Computed values

## diamond cubic elemental silicon (space group Fd-3m), chromium–germanium defect pair ($\mathrm{Cr_{i}}$–$\mathrm{Ge_{Si}}$), charge +1, spin 5/2, about C2v symmetry, nucleus: Si with 4 Si at 2.35 to 2.42 Å and 1 Cr at 2.74 Å, 2.74 Å from the atom with the most spin
DD-PBE0 on HSE06 geometries results
remark: the isotropic part lacks core polarization
²⁹Si Fermi contact term: 1.94 MHz
silicon-29 dipolar hyperfine coupling constant (A∥ − A$_{iso}$)/2: -1.59 MHz